{"formula": "MgNi6AsP3", "sg": "Amm2", "xc": "MACE-MPA-0 (machine-learned potential)", "incompressibility [GPa]": 143}